{"formula": "4H-SiC", "sg": "P63mc, no. 186", "case": "point defect La(C), 4H polytype, hexagonal (h) C site, charge +2, 1 unpaired electron, La relaxed off the site", "xc": "PBEsol", "remark": "from a small supercell, whose images affect the defect strongly", "lanthanum–silicon separation for the 4th closest Si in the combined coordination environment of La and its unrelaxed site [Å]": 2.72, "lanthanum–carbon separation for the 4th closest C in the combined coordination environment of La and its unrelaxed site [Å]": 2.73}